transition-state theory on r²SCAN+rVV10 run on amorphous HfO2 with 6.7×10¹⁴ OH/cm², reaction [C6H4N3]* + Hf(NMe2)4 → NMe2* + [C6H4N3]Hf(NMe2)3* (Hf(NMe2)4 = tetrakis(dimethylamido)hafnium) at a full inhibitor layer of benzotriazole (bound by benzotriazole + OH* → C6H4N3* + H2O; 4.2 per nm²), less one molecule per cell,, cell footprint 1.19 nm², gas pressure set to 10 Pa (remark: not checked against measurements; from a constrained structure, not a true saddle; in the adsorbed product the ligand only bridges to the surface; one patch of a glass that a learned potential made; the product can fall back, so it assumes a further step that takes 1 s; the top is only an upper limit; the top may be a constrained point on the way into the layer; the top of the way in, as none of the reaction's own was located; with estimated vibrations) finished: log10(r_net / s⁻¹) per site at 150 °C, competing reactions neglected = -10.8, log10(r_net / s⁻¹) per site at 250 °C, competing reactions neglected = -11.8, log10(r_net / s⁻¹) per site at 350 °C, competing reactions neglected = -13.3
rev-vdW-DF2//r²SCAN+rVV10 run on bare TiN(100) slab, reaction Ru(cymene)(chd) → Ru(cymene)* + chd* (Ru(cymene)(chd) = (1,3-cyclohexadiene)(p-cymene)ruthenium) at a full inhibitor layer of butanethiol (bound by BuSH → C4H9S* + ½ H2; 5.6 per nm²), simulation cell cross-section 1.78 nm² (remark: not checked against measurements; a structure isn't fully relaxed; a surface atom is drawn up, over an unknown barrier; its electronic state is in doubt; the inhibitors move aside, over an unknown barrier; the reference layer relaxed to a lower form; the top may be a constrained point on the way into the layer) finished: ΔE‡ relative to the separated reactants = 8.58 eV
transition-state theory on r²SCAN+rVV10 run on clean (0001) surface of ruthenium, tetrakis(dimethylamido)hafnium adsorbed on a full inhibitor layer of 1,2-ethanedithiol (bound by ethanedithiol → C2H5S2* + ½ H2; 3.2 per nm²), less one molecule per cell,, cell footprint 1.57 nm², gas pressure set to 10 Pa (remark: not checked against measurements; with estimated vibrations) finished: log10 θ_mol,eq (fractional, non-reactive) at 250 °C = -5.2
transition-state theory on optB88-vdW//r²SCAN+rVV10 run on clean (110) surface of tungsten, reaction WF6 → WF5* + F* at a full inhibitor layer of butanethiol (bound by BuSH → C4H9S* + ½ H2; 6.1 per nm²), cell footprint 1.48 nm², gas pressure set to 10 Pa (remark: not checked against measurements; from a constrained structure, not a true saddle; its electronic state is in doubt; the adsorbed precursor is ionized, so this holds only at about one per cell; the final products' energy is unknown; the inhibitors move aside, over an unknown barrier; the top may be a constrained point on the way into the layer; with estimated vibrations) finished: log10(r_net / s⁻¹) per site at 250 °C, competing reactions neglected = -22.7, log10(r_net / s⁻¹) per site at 400 °C, competing reactions neglected = -17.6, log10(r_net / s⁻¹) per site at 550 °C, competing reactions neglected = -14.3